Calculated properties

r2SCAN + T-matrix and Boltzmann transport predicts that a Mg substitutional on Si (Mg_Si) in beta-Si3N4 (defect conc. 1E20/cm³, zero charge, 2 unpaired e⁻, directional avg.) (remark: this method missed its lab check; leaves out scattering by the defect's spin or reorientation; this method makes the pure crystal's conductivity far too high; the force constants are rough; sensitive to a small gap between the defect's levels) has a lattice contribution to the thermal conductivity at 200 K of 106 W/(m K), a lattice contribution to the thermal conductivity at 400 K of 61.9 W/(m K) and a lattice contribution to the thermal conductivity at 600 K of 45.7 W/(m K).

r2SCAN + T-matrix and Boltzmann transport gives the Ni interstitial (Ni_i) in cubic GaAs (neutral defects at 1e20 cm⁻³) (remark: this method missed its lab check) a lattice contribution to the thermal conductivity at 200 K of 34.8 W/(m K), a lattice contribution to the thermal conductivity at 400 K of 19.5 W/(m K) and a lattice contribution to the thermal conductivity at 600 K of 13.6 W/(m K).

HSE06 (partly with r2SCAN force constants) + T-matrix and Boltzmann transport gives a F substitutional on C (F_C) in 4H-SiC [P63mc] (4H polytype, hexagonal (h) C site, neutral, 1 unpaired electron, F relaxed off the site, 1e20 defects/cm³, averaged over directions) (remark: the same calculation in r2SCAN missed its lab check; leaves out scattering by the defect's spin or reorientation; may not be converged in the phonon mesh; from a small supercell, whose images affect the defect strongly; rough, as a distortion around the defect is nearly unstable) a lattice contribution to the thermal conductivity at 200 K of 247 W/(m K), a lattice contribution to the thermal conductivity at 400 K of 119 W/(m K) and a lattice contribution to the thermal conductivity at 600 K of 84.5 W/(m K).

r2SCAN + T-matrix and Boltzmann transport gives a Mo substitutional on Al (Mo_Al) in zinc blende AlP [F-43m] (defect charge +1, spin moment 2 μB, concentration 1·10²⁰ cm⁻³, neglecting scattering by free electrons and holes) (remark: this method missed its lab check on dopants that give free carriers; the defect's scattering is probably a little low; leaves out scattering by the defect's spin or reorientation) a lattice contribution to the thermal conductivity at 200 K of 66.7 W/(m K), a lattice contribution to the thermal conductivity at 400 K of 38.3 W/(m K) and a lattice contribution to the thermal conductivity at 600 K of 27.4 W/(m K).